First-principles data

Compound  Case  Theory  Remark  Result
gas-phase reaction HfCpCl3 + SiH(NH2)3 → HfHCl3 + Si(NH2)3(cyclo[CHCHCHCHCH])  second reactant: a molecular model of a hydride on nitride; surface modeled: silicon nitride  ωB97M-V//ωB97X-D3(BJ)  not checked against measurements; the saddle lies below the separated products; another of the model's groups binds in the highest saddle, which may lie too low  activation enthalpy at 298 K (from separated reactants, singlet path) 130.1 kJ/mol
an isolated pair of neutral Pt and Pb atoms  lowest electronic state found, the interaction energy over the bare nuclei's repulsion  scalar-relativistic r²SCAN  not checked against measurements  screening function (1 Å apart) 0.00420; screening function (1.1 Å apart) 0.00296